First-principles data

| formula | space group | system | theory | remark | result |
|---|---|---|---|---|---|
| cinnabar (mercury sulfide) | P3221 | - | TM | doubtful: it includes the strain energy of another functional's geometry | energy relative to the zinc blende structure -72.12 meV/atom |
| Hf6N2O | P-31m | same cell size and shape as Ti6N2O | DFT-LDA | - | density of states within about 0.2 eV of the Fermi level 0.649 states/eV per atom |